Computed values

- 5-layer stack of InSe in AbbA BccB CaaC BccB CaaC stacking, stacking notation starts at the bottom, capitals mark anions: r²SCAN+rVV10 (remark: not checked against measurements) zone-center conduction-band minimum (CBM) measured from the upper-surface vacuum level -4.579 eV, contribution of layer 1 from the bottom to the conduction band minimum 13 %, contribution of layer 2 from the bottom to the conduction band minimum 23 %, contribution of layer 3 from the bottom to the conduction band minimum 28 %, contribution of layer 4 from the bottom to the conduction band minimum 22 %, contribution of layer 5 from the bottom to the conduction band minimum 14 %
- parallel bilayer MgCl₂ with AbC BcA stacking, stacking notation starts at the bottom, capitals mark anions: HSE06 on r²SCAN+rVV10 geometries (remark: not checked against measurements; the conduction edge is a shallow state that may depend on the vacuum's width) zone-center conduction-band minimum (CBM) measured from the upper-surface vacuum level -1.790 eV, contribution of layer 1 from the bottom to the conduction band minimum 50 %, contribution of layer 2 from the bottom to the conduction band minimum 50 %